Calculated properties

## CuSe$_{3}$Br (space group Pmna)
vdW-DF-cx results
E$_{form}$: -0.12 eV/atom